Computed values

formula	system	theory	remark	result
Kr–Pt pair (neutral atoms, isolated)	lowest electronic state found, relative to the separate atoms	scalar-relativistic CCSD(T)	not checked against measurements; lacks spin-orbit coupling, which matters here	interaction energy ΔE_int at 1.1 Å 144.3 eV; interaction energy ΔE_int at 1.2 Å 91.14 eV; interaction energy ΔE_int at 1.3 Å 57.93 eV; interaction energy ΔE_int at 1.4 Å 36.76 eV; interaction energy ΔE_int at 1.5 Å 23.09 eV; interaction energy ΔE_int at 1.6 Å 14.23 eV
an isolated pair of neutral Na and Cs atoms	lowest electronic state found, relative to the separate atoms	scalar-relativistic Hartree-Fock	not checked against measurements	interaction energy ΔE_int at 3.25 Å 0.364 eV
B–K pair (neutral atoms, isolated)	lowest electronic state found, relative to the separate atoms	scalar-relativistic CCSD(T)	not checked against measurements	interaction energy ΔE_int at 0.3 Å 995.7 eV; interaction energy ΔE_int at 0.35 Å 691.8 eV; interaction energy ΔE_int at 0.4 Å 497.9 eV; interaction energy ΔE_int at 0.45 Å 371.4 eV; interaction energy ΔE_int at 0.5 Å 286.6 eV; interaction energy ΔE_int at 0.6 Å 181.8 eV
Ru–Tl pair (neutral atoms, isolated)	lowest electronic state found, relative to the separate atoms	scalar-relativistic LDA	not checked against measurements	interaction energy ΔE_int at 0.9 Å 453.5 eV; interaction energy ΔE_int at 1 Å 284.0 eV
Lu–Os pair (neutral atoms, isolated)	lowest electronic state found, relative to the separate atoms	scalar-relativistic ωB97M-V	not checked against measurements; lacks spin-orbit coupling, which matters here	interaction energy ΔE_int at 1.8 Å 1.551 eV; interaction energy ΔE_int at 2 Å -1.566 eV
Si–Ge pair (neutral atoms, isolated)	lowest electronic state found, relative to the separate atoms	scalar-relativistic r²SCAN	not checked against measurements	interaction energy ΔE_int at 1.8 Å -0.999 eV; interaction energy ΔE_int at 2 Å -2.724 eV
Sr–Lu pair (neutral atoms, isolated)	lowest electronic state found, relative to the separate atoms	scalar-relativistic r²SCAN	not checked against measurements	interaction energy ΔE_int at 2.4 Å 1.171 eV; interaction energy ΔE_int at 2.6 Å 0.341 eV; interaction energy ΔE_int at 2.8 Å -0.148 eV; interaction energy ΔE_int at 3 Å -0.388 eV
S–Cd pair (neutral atoms, isolated)	lowest electronic state found, relative to the separate atoms	scalar-relativistic Hartree-Fock	not checked against measurements	interaction energy ΔE_int at 0.25 Å 8206.7 eV; interaction energy ΔE_int at 0.3 Å 5472.2 eV; interaction energy ΔE_int at 0.35 Å 3788.4 eV; interaction energy ΔE_int at 0.4 Å 2652.0 eV; interaction energy ΔE_int at 0.45 Å 1909.2 eV; interaction energy ΔE_int at 0.5 Å 1412.2 eV
Ag–Ba pair (neutral atoms, isolated)	lowest electronic state found, relative to the separate atoms	scalar-relativistic Hartree-Fock	not checked against measurements	interaction energy ΔE_int at 1.4 Å 52.47 eV; interaction energy ΔE_int at 1.5 Å 35.54 eV; interaction energy ΔE_int at 1.6 Å 24.43 eV; interaction energy ΔE_int at 1.8 Å 12.04 eV; interaction energy ΔE_int at 2 Å 6.232 eV; interaction energy ΔE_int at 2.2 Å 3.246 eV
an isolated pair of neutral Zr and I atoms	lowest electronic state found, relative to the separate atoms	scalar-relativistic CCSD(T)	not checked against measurements	interaction energy ΔE_int at 1.5 Å 40.47 eV; interaction energy ΔE_int at 1.6 Å 26.99 eV; interaction energy ΔE_int at 1.8 Å 10.55 eV
an isolated pair of neutral Mg and Pb atoms	lowest electronic state found, relative to the separate atoms	scalar-relativistic LDA	not checked against measurements	interaction energy ΔE_int at 0.25 Å 9291.8 eV; interaction energy ΔE_int at 0.3 Å 5973.8 eV; interaction energy ΔE_int at 0.35 Å 4035.0 eV; interaction energy ΔE_int at 0.4 Å 2824.9 eV; interaction energy ΔE_int at 0.45 Å 2021.7 eV; interaction energy ΔE_int at 0.5 Å 1471.8 eV
an isolated pair of neutral Sb and Bi atoms	lowest electronic state found, relative to the separate atoms	scalar-relativistic r²SCAN	not checked against measurements	interaction energy ΔE_int at 0.4 Å 9091.6 eV; interaction energy ΔE_int at 0.45 Å 6399.0 eV; interaction energy ΔE_int at 0.5 Å 4663.7 eV; interaction energy ΔE_int at 0.6 Å 2635.4 eV; interaction energy ΔE_int at 0.7 Å 1538.7 eV; interaction energy ΔE_int at 0.8 Å 938.7 eV
Zr–Sb pair (neutral atoms, isolated)	lowest electronic state found, relative to the separate atoms	scalar-relativistic PBE0	not checked against measurements	interaction energy ΔE_int at 1.4 Å 50.10 eV; interaction energy ΔE_int at 1.5 Å 33.70 eV; interaction energy ΔE_int at 1.6 Å 22.67 eV; interaction energy ΔE_int at 1.8 Å 8.792 eV; interaction energy ΔE_int at 2 Å 1.854 eV; interaction energy ΔE_int at 2.2 Å -1.380 eV
K–Pb pair (neutral atoms, isolated)	lowest electronic state found, relative to the separate atoms	scalar-relativistic ωB97M-V	not checked against measurements; lacks spin-orbit coupling, which matters here	interaction energy ΔE_int at 1.6 Å 21.24 eV; interaction energy ΔE_int at 1.8 Å 10.57 eV; interaction energy ΔE_int at 2 Å 5.232 eV; interaction energy ΔE_int at 2.2 Å 2.504 eV; interaction energy ΔE_int at 2.4 Å 0.750 eV; interaction energy ΔE_int at 2.6 Å -0.297 eV
V–Hf pair (neutral atoms, isolated)	lowest electronic state found, relative to the separate atoms	scalar-relativistic ωB97M-V	not checked against measurements	interaction energy ΔE_int at 0.3 Å 9237.2 eV; interaction energy ΔE_int at 0.35 Å 6144.8 eV; interaction energy ΔE_int at 0.4 Å 4177.7 eV; interaction energy ΔE_int at 0.45 Å 2899.6 eV; interaction energy ΔE_int at 0.5 Å 2065.0 eV; interaction energy ΔE_int at 0.6 Å 1117.0 eV
H–W pair (neutral atoms, isolated)	lowest electronic state found, relative to the separate atoms	scalar-relativistic Hartree-Fock	not checked against measurements	interaction energy ΔE_int at 0.07 Å 8086.9 eV; interaction energy ΔE_int at 0.1 Å 4608.4 eV; interaction energy ΔE_int at 0.125 Å 3158.9 eV; interaction energy ΔE_int at 0.15 Å 2266.4 eV; interaction energy ΔE_int at 0.2 Å 1262.3 eV; interaction energy ΔE_int at 0.25 Å 764.5 eV